reaction Ru(C6H6)(tmm)* → Ru(C6H6)* + tmm* on Ru(0001) precovered with 3.1 tmm per nm², 1.59 nm² cell, tmm: trimethylenemethane; RPBE//rev-vdW-DF2 (remark: the clean surface's value is doubtful; only an estimate, as no saddle converged; it binds differently on the clean surface); ΔE_TS relative to the clean surface (gas-phase reference for both): 5.11 eV
gallium nitride [P6₃mc], lattice Ga atom given an initial recoil energy, WZ, PKA coordinated by 4 N, 192 atoms, 0 K, [0.91 -0.22 -0.69 -1] recoil, 48° to a PKA→bonded neighbor vector, impact parameter b = 0.9 Å for N 4.5 Å downrange, single run, E_PKA = 29.7 eV; r2SCAN molecular dynamics; number of Ga lattice sites left unoccupied: 1; number of N lattice sites left unoccupied: 0.00; number of surviving interstitials, off-site atoms and antisites: 1; number of atoms that replaced another atom of the same element: 0.00; final PKA displacement: 4.3 Å
P-3m1 HfS₂ doped with 6.2×10^20 cm^-3 V on Hf sites (4.17% substitution), neutral dopants periodically arranged in the layered bulk, cell fixed to the undoped r2SCAN+rVV10 one, spin-orbit interaction omitted; TASK on r2SCAN+rVV10 geometries (remark: not checked against measurements); V d-band center (majority spin, in the conduction band) relative to the valence band maximum: 2.47 eV; low-energy edge of the majority-spin vanadium d level in the conduction band, referenced to the valence band top: 2.34 eV; top of the vanadium d level, majority spin, in the conduction band, above the valence band edge: 2.54 eV; occupation of the majority-spin V d level in the conduction band: 0.0 %; V contribution to the V d level in the conduction band, majority-spin channel: 38 %
clean (101) face of TiO₂ in the anatase structure, F atom (bonded to Si, and to Ti of the surface; one of 2 alike) of intact adsorbed SiF4, θ = 0.86 nm⁻²; r2SCAN ΔSCF on r2SCAN+rVV10 geometries (remark: not checked against measurements; at best metastable, as a reacted form is lower); F 1s XPS chemical shift referenced to the F atom bonded to Si in the free SiF₄ molecule: -3.23 eV; F 1s binding-energy shift excluding final-state relaxation, relative to F bound to Si in gaseous SiF₄: -0.87 eV; final-state term of ΔBE(F 1s) vs. gas-phase SiF₄ (reference F bonded to Si): -2.36 eV
(110) MgF₂, reaction Mg* + F* + Hdmae(g) → Mg(dmae)* + HF(g) (dmae = 2-dimethylaminoethoxide) at a top Mg atom (originally bonded to 5 F), in-plane supercell area: 1.58 nm2; ωB97M-V//r2SCAN+rVV10 (remark: not checked against measurements); ligand uptake energy (negative = exothermic): -0.61 eV
ZrN [Fm-3m], Br trapped at a vacancy of N, Br next to 6 Zr and 12 N; r2SCAN (remark: rough, from a coarse k-mesh); defect relaxation volume: 16.7 Å³
hydroxylated α-Al2O3(0001), with 15.3 bridging OH per nm², band of the Mo-Cl stretch of Cl bonded to Mo (the lower in wavenumber of 2 such; one mode per cell) at the reacting site after the step O-MoCl4* + H2O → O-MoCl3(OH)* + HCl (earlier: MoCl5 binds at O-H and loses Cl as HCl), 1.4 nm² cell; r2SCAN+rVV10 (remark: the product may have lower forms); avg. bond length (stretching bonds): 2.341 Å; longitudinal interatomic force constant (Cartesian IFC) of the bond: 9.7 eV/Å²
IrO2 [P42/mnm], dissolved Y, rich limits set by the pure elements or spontaneous vacancies, ignoring other compounds; RPBE on r2SCAN geometries (remark: the same calculation in r2SCAN missed its lab check; this route is in doubt); Ir-rich equilibrium activation enthalpy of diffusion via V_Ir, with its most stable site as the zero of energy: 6.19 eV; equilibrium activation energy for diffusion by the Ir vacancy mechanism, relative to its most stable site (O-rich limit): 4.36 eV
Langmuir–Hinshelwood step RhCl₃* + H* → RhCl₂* + HCl* on the (111) surface of Rh precovered with 11.9 H per nm², periodic surface cell of 1.01 square nanometres; r2SCAN+rVV10//rev-vdW-DF2 (remark: the same calculation in rev-vdW-DF2 missed its lab check on clean surfaces' barriers; the barrier may be too high, as the path starts above the reactants' lowest state; the barrier may be too low, as DFT didn't follow the whole path; DFT didn't follow the whole path; the slab's lower magnetic state isn't used); transition-state energy relative to the separately adsorbed reactants: 1.70 eV
Zn diffusing along the Rh(111)/TiN(111) CSL interface (Ti termination), 16:13 heterointerface supercell, azimuthal angle 13.9°, misfit strain of -0.4% and -0.4% accommodated in TiN; PBEsol (remark: the same calculation in r2SCAN missed its lab check; an idealized interface; metastable, as the host can rebuild around the defect); ΔE_seg (reference: most stable solute site in bulk Rh, negative = segregation favored): -0.16 eV
amorphous In-Ga-Zn oxide (In:Ga:Zn = 2:3:1), In atom (bonded to 5 O; to 6 O without the defect; 3.06 Å from the defect) at interstitial H (charge -1; as a hydroxyl; nearest metals In at 2.6 Å, Ga at 2.8 Å, In at 2.9 Å, Ga at 3.0 Å and In at 3.1 Å); r2SCAN (remark: not checked against measurements; a learned potential made the glass; metals trap two of the electrons, and in HSE06 such forms are almost never as stable as charge +1; includes a lasting rearrangement of the glass; without the cell's charged background, about 0.2 eV higher per unit of positive charge; with the core hole its sign may differ); In 1s binding energy shift in the initial-state approximation, relative to the In mean in the pristine film: 0.04 eV; initial-state indium 1s core-electron binding energy minus that of the same atom without the defect: -0.04 eV
bare Co(0001), ordered monolayer of the phosphonic acid C11H26NO3P (R-PO(OH)2 → RPO3H* + ½ H2, R = 11-aminoundecyl), 4.76 molecules per nm², 1 per cell; optB88-vdW on rev-vdW-DF2 geometries (remark: this kind of calculation missed its lab check; such changes were mostly too negative; noisy by about 0.05 eV); ΔWF upon coating: -2.10 eV
OH-terminated SiO₂(101) (α-cristobalite, single silanols, 4.9 OH nm⁻²), etch step (*O)2SiF2 + HCl(g) + NH3(g) → (*O)SiClF2 + *OH + NH3(g) (HCl breaking the Si-O back bond, with NH3 as the proton's relay; once the site has reacted with 1 HF), lateral cell size: 1.63 nm²; transition-state theory on rev-vdW-DF2//r2SCAN+rVV10 (remark: r2SCAN+rVV10 missed its lab check on barriers; a higher saddle may lie on the way; a proton is already shared or passed in the adsorbed state; the products lie above the transition state; the saddle covers only a later part of the step); base-10 logarithm of the first-order rate constant in s⁻¹ for reaction of the adsorbed reactant at 25 °C: -8.3; base-10 logarithm of the first-order rate constant in s⁻¹ for reaction of the adsorbed reactant at 250 °C: 0.7; base-10 logarithm of the first-order rate constant in s⁻¹ for reaction of the adsorbed reactant at 600 °C: 5.5
Mg/W co-substituted anatase TiO₂ with 1 Mg and 1 W on the Ti sublattice per 16 f.u., most favorable arrangement found, no external stress; HSE06 on r2SCAN+rVV10 geometries (remark: the same calculation in r2SCAN+rVV10 missed its lab check; these methods wrongly put other TiO2 phases below rutile); total energy with respect to the rutile phase: -59.1 meV per formula unit
SiCl₄ adsorbed on (112)-oriented, Si-terminated tetragonal MoSi₂ after prior adsorption of 8.1 Cl atoms/nm², periodic surface cell of 1.24 square nanometres; RPBE//rev-vdW-DF2 (remark: the same calculation in rev-vdW-DF2 missed its lab check on clean surfaces; the surface itself rearranges; the layer has a lower arrangement that the search missed; may include a further rebuilding of the surface); adsorption energy, with more negative values meaning stronger binding: 0.17 eV; ΔE_ads relative to the clean surface (positive = weaker adsorption): -0.05 eV
a-SiO₂ on (-201)-oriented β-Ga₂O₃, O atom (bonded to 3 Ga at 1.89 to 1.93 Å; 3.0 Å from the defect's centre; 1.4 Å into the β-Ga2O3 from the interface) at interstitial H (charge -1; 1.1 Å into the β-Ga2O3 from the interface) in a stack; PBEsol ΔSCF on HSE06 geometries (remark: atoms' shifts narrowly missed their lab check; one small model of the interface; includes a wider rearrangement of the stack; a lower structure may be missing); ΔE_B(O 1s) relative to the mean line in defect-free β-Ga₂O₃: -1.12 eV; initial-state part of the O 1s shift (relative to the mean line inside the β-Ga2O3 without the defect): -1.09 eV; final-state (screening) part of the O 1s shift (relative to the mean line inside the β-Ga2O3 without the defect): -0.03 eV
PtF₆ adsorbed on silicon-terminated PtSi(011) (lattice axes b < a < c) with a precoverage of 5.7 Cl per nm², periodic surface cell of 1.58 square nanometres; optB88-vdW//rev-vdW-DF2 (remark: the same calculation in rev-vdW-DF2 missed its lab check on clean surfaces; the surface itself rearranges; the layer rearranges into a higher form than its reference, and a lower one may exist; an adsorbed state may be short-lived; it may split as it lands); ΔE_ads relative to the clean surface (positive = weaker adsorption): 2.04 eV
amorphous multicomponent oxide with In, Ga and Zn cations in a mole ratio of 3:1:1, O atom (bonded to 1 In and 3 Ga; 3.47 Å from the defect) at interstitial H (charge +1; as a hydroxyl; nearest metals Ga at 2.4 Å, In at 2.6 Å, In at 2.7 Å, Zn at 2.8 Å and In at 3.0 Å); HSE06 on r2SCAN geometries (remark: such values missed their lab check; a learned potential made the glass); ¹⁷O C_Q: -2.93 MHz
vanadium nitride [P-6m2], sodium interstitial defect (Naᵢ); RPBE on r2SCAN geometries (remark: not checked against measurements; a structure wasn't relaxed in its final electronic state); dissolution energy of Na, referenced to bulk Na: 11.55 eV
reaction MoO2(acac)2* → MoO(acac)2* + O* on Mo(110) precovered with 1.1 acac per nm², 1.75 nm² cell, acac: acetylacetonate; r2SCAN+rVV10//rev-vdW-DF2 (remark: the same calculation in rev-vdW-DF2 missed its lab check on clean surfaces' barriers; the saddle has no imaginary mode on a rigid slab; the search may have missed a lower arrangement of the layer); transition-state energy referenced to the vapor-phase reactant: -6.44 eV
wurtzite InN [P63mc], Y on In's site, neutral; HSE06; nearest-neighbor Y–N distance (3 N atoms): 2.22 Å; radial force constant k_r between Y and each of its 3 nearest N neighbours: 7.9 eV/Å²; d(Y–N) for the 4th nearest N atom: 2.24 Å; spring constant along the line from yttrium to the 4th closest nitrogen atom: 7.0 eV/Å²
otherwise clean Si(001)-2×1, with its top layer of Ge, reaction AsH2* → AsH* + H* (decomposition of an adsorbed fragment; the group's H moves to a surface Ge atom that is two bonds from its site, and its As atom bonds to a surface Ge atom that is two bonds from its site) at the two atoms of one dimer (Ge-AsH2 and Ge-H), 2.36 nm² cell; RPBE//r2SCAN+rVV10 (remark: not checked against measurements; a bare dimer is flat rather than buckled in some state); energy of reaction to the product, lowest-energy site found: -0.18 eV
cubic rocksalt (B1) AlN with calcium and tin substituting 25% and 25% of the cations, respectively, zero stress, one Al₂₄Ca₁₂Sn₁₂N₄₈ special quasirandom structure (SQS); HSE06 on r2SCAN+rVV10 geometries (remark: this method missed its lab check); computed VBM–CBM gap (counting any defect levels): 3.18 eV
P substituting for Co at the coincidence interface of Si-terminated CoSi2(111) with bcc Ta(110), one solute atom per 1.22 nm², matched at 5:8 surface cells, rotated by 24.7°, Ta strained by 0.5% and -1.5%; PBEsol (remark: not checked against measurements; an idealized interface, with no sites tried inside the Ta); impurity segregation energy at the most favourable site with respect to a substitutional lattice site in bulk CoSi₂ (negative = exothermic): -0.01 eV
elementary step CH₃CH₂CH₂CH* → CH₃CH₂CH₂C* + H* at the Co/Si-terminated (110) surface of CoSi₂; RPBE//rev-vdW-DF2 (remark: not checked against measurements); Δ_rE for separately adsorbed species: 0.29 eV
GaP (F-43m) with Te on 6.25% of the P sites (1.5×10²¹ cm⁻³), periodic array of neutral dopants, at the undoped r2SCAN lattice, no spin-orbit coupling; HSE06 on r2SCAN geometries (remark: not checked against measurements); root-mean-square matrix element for electron scattering by dopants, multiplied by the cell volume, at wavevector transfer 1.15 Å⁻¹ and 0.03 eV from the band edge: 100 eV Å³
oxygen vacancy near the a-Al₂O₃/β-Ga₂O₃(-201) interface, 3.1 Å into the β-Ga2O3 from interface 2, total charge +1, reaction: H in the O vacancy → the vacancy + H on a nearby anion; r2SCAN (remark: one path at one site in one model; not checked against measurements); ΔE‡ (forward): 2.21 eV; activation energy for the reverse reaction, E_a,r: 1.10 eV; ΔE = E_final − E_initial: 1.11 eV
(0001) face of beta-Si₃N₄ bearing 6.0 OH and 6.0 NH species per square nanometre, B atom (bonded to 3 Cl, and to O of the surface) of intact adsorbed BCl3, θ = 0.67 nm⁻²; HSE06 ΔSCF on r2SCAN+rVV10 geometries (remark: not checked against measurements; the surface is metastable, as it has a lower form; a bond of the surface opens); boron 1s core-electron binding energy shift (ΔCEBE) from B bonded to 3 Cl in gaseous BCl₃: -1.96 eV
Cu₂O(111) (clean surface), reacted HBr (split into Br (on Cu) and H (on O)), θ = 0.81 nm⁻²; r2SCAN on r2SCAN+rVV10 geometries (remark: another termination may be more stable; the surface is metastable, as it has a lower form; includes a rearrangement of the slab; other products may be lower); ΔE_vac (adsorbate-covered minus adsorbate-free surface): 0.08 eV
PtAl2 [Fm-3m], free-standing 1.15 nm diameter [100] nanowire, 36 atoms per repeat, as Al24Pt12; r2SCAN (remark: this method missed its lab check on elements' work functions; partly reconstructed from the ideal cut); WF: 4.20 eV
Al₃Pt₂ [P-3m1], freestanding [2-1-10]-oriented nanowire, 0.49 nm in diameter,, 5 atoms per unit cell, composition Al₃Pt₂; PBEsol on rescaled r2SCAN geometries (remark: partly reconstructed from the ideal cut); Fermi-level DOS per atom: 0.340 states/(eV atom)
the reaction CH2* → CH* + H* on Al/Ir-terminated IrAl(110) precovered with 5.9 Al(CH3) per nm², 1.02 nm² cell; RPBE//rev-vdW-DF2 (remark: the layer rearranges into a higher form than its reference, and a lower one may exist); intrinsic activation energy of the surface step, from the adsorbed reactant: 0.92 eV; ΔE_TS relative to the clean surface (gas-phase reference for both): 1.21 eV